Calculated properties

DFT-LDA predicts that MoNi4 (I4/m) (-3% biaxial strain in the (001) plane) has a mean density of states in a window of roughly ±0.2 eV centred on E_F of 1.060 states/eV per atom, a strain energy E_s of 21.54 meV atom⁻¹ and a half-trace of the in-plane stress tensor (compression negative) of -10.76 GPa. optB88-vdW predicts that Rh2RuTa (P4/mmm, #123) has a mean density of states in a window of roughly ±0.2 eV centred on E_F of 0.813 states/eV per atom and an average electron speed at the Fermi level of 4.654 10⁵ m/s. DFT (PBEsol) gives orthorhombic Cu3Ge (under biaxial strain of -1.5% in the (001) plane) a mean density of states in a window of roughly ±0.2 eV centred on E_F of 0.281 states/eV per atom, a strain energy E_s of 3.456 meV atom⁻¹ and a half-trace of the in-plane stress tensor (compression negative) of -3.015 GPa. hybrid DFT (HSE06) predicts that CaSbSn2 (P4/mmm, #123) (under biaxial strain of -1.5% in the (001) plane) has a mean density of states in a window of roughly ±0.2 eV centred on E_F of 0.451 states/eV per atom and a half-trace of the in-plane stress tensor (compression negative) of -1.270 GPa.